Computed values

trigonal ZrTa$_{2}$Pt$_{2}$Se$_{10}$ (space group P3m1) | rVV10 | D(E) averaged from about 0.4 eV below to about 0.4 eV above E$_{F}$ 0.357 states/eV per atom
RuRh2Co (space group P4/mmm) | PBEsol | isotropic aggregate V$_{P}$ 6.518 km s⁻¹ | polycrystalline shear wave velocity 3.778 km s⁻¹ | Θ$_{D}$ (elastic) 533.9 K
ScSbSe$_{2}$Te, sulfur dopant on a tellurium site (STe) (next to 3 Sb) in a sheet, 1/6 substitution | PBEsol (remark: doubtful) | CBM depth below vacuum 4.08 eV
ZrNbRuC (space group P-6m2), (11-20) surface, 7.8 Å film | r2SCAN | surface formation energy 2.19 J m-2
trigonal ordered AlP$_{0.5}$As$_{0.5}$ (space group P3m1), neutral arsenic interstitial (As$_\text{i}$), 64 atoms per supercell | r2SCAN+D4 (remark: doubtful) | cell spin magnetic moment 0.111 μ_B | highest spin moment of any atom 0.020 μ_B
monoclinic ordered Hf$_{0.5}$Ti$_{0.5}$Se$_{2}$ (space group P2/m) | HSEsol | calculated bandgap 0.39 eV
monoclinic BaAg$_{2}$SiSe$_{2}$Te$_{2}$(1 0 0) slab (space group C2), d$_{slab}$ = 14.7 Å | r2SCAN (remark: doubtful: the cells may differ in a second way, such as a distortion that only some of them made, so their differences needn't come from the stated change) | ionisation energy 5.06 eV
cubic Sc$_{6}$Al$_{2}$O(1 1 1) slab (space group Fm-3m), d$_{slab}$ = 20.2 Å | optPBE-vdW | D(E) averaged from about 0.2 eV below to about 0.2 eV above E$_{F}$ 1.141 states/eV per atom
AsP, Ge substituting for As in a sheet, 12.5% Ge | LDA | cell spin magnetic moment 1 μ_B | highest spin moment of any atom 0.442 μ_B
trigonal Sr$_{2}$CaO$_{3}$(10-10) slab (space group P-3m1), d$_{slab}$ = 9.2 Å | optB86b-vdW | CBM depth below vacuum 2.49 eV
tetragonal Y$_{4}$ScAs$_{5}$ (space group I4/m), calcium dopant on a scandium site (CaSc), 1/4 substitution | BEEF-vdW | D(E) averaged from about 0.4 eV below to about 0.4 eV above E$_{F}$ 0.157 states/eV per atom
tetragonal La$_{6}$SnBi (space group P4/mmm), magnesium dopant on a tin site (MgSn), 1/4 substitution | MACE-MPA-0 (machine-learned potential) | ΔE$_{sub}$ 2.09 eV
Rb2TeO4 (space group I4/mmm), neutral Rb vacancy, 35-atom cell, from the pure elements | r2SCAN | formation enthalpy 4.60 eV
tetragonal HfTa$_{2}$Ge$_{2}$(1 0 1) slab (space group P4/mbm), d$_{slab}$ = 12.5 Å | PBEsol | E$_{vac}$ − E$_{F}$ 3.99 eV
tetragonal Ba$_{4}$SbTe$_{2}$Cl(1 0 0) slab (space group I4/mmm), d$_{slab}$ = 3.4 Å | N12 (remark: doubtful: it includes the strain energy of another functional's geometry) | surface formation energy 0.30 J m-2
tetragonal Ag$_{4}$In (space group I4/m), lithium dopant on a silver site (LiAg), 25% Li doping | PBEsol | D(E) averaged from about 0.4 eV below to about 0.4 eV above E$_{F}$ 0.270 states/eV per atom
orthorhombic FeCoSi (space group Pnma) | r2SCAN | net spin moment 0.94 μB per atom
triclinic ordered Zr$_{1.5}$Ti$_{0.5}$NbN$_{3}$ (space group P1) | r2SCAN | D(E) averaged from about 0.4 eV below to about 0.4 eV above E$_{F}$ 0.363 states/eV per atom
triclinic ordered Ge$_{2.5}$Si$_{2.5}$C (space group P1), arsenic dopant on a silicon site (AsSi) (site 5 of 5), 1/10 substitution | rev-vdW-DF2 | D(E) averaged from about 0.4 eV below to about 0.4 eV above E$_{F}$ 0.191 states/eV per atom
monoclinic CsAlSe$_{2}$(0 0 1) slab (space group C2/c), d$_{slab}$ = 11.1 Å | PBEsol+D3 | calculated min. direct gap 2.701 eV
RuN2 (space group Pnnm) | LDA | D(E) averaged from about 0.4 eV below to about 0.4 eV above E$_{F}$ 0.547 states/eV per atom
trigonal Cs$_{2}$CoSeSF (space group P3m1) | HSE06 | calculated bandgap 1.99 eV
tetragonal BaIrPdIn$_{2}$(1 0 0) slab (space group P4/nmm), d$_{slab}$ = 7.0 Å | LDA | E$_{vac}$ − E$_{F}$ 3.53 eV
orthorhombic Mg$_{2}$C$_{3}$ (space group Pnnm), rhenium dopant on a magnesium site (ReMg), 1/16 substitution | MACE-MPA-0 (machine-learned potential) | ΔE$_{sub}$ 1.79 eV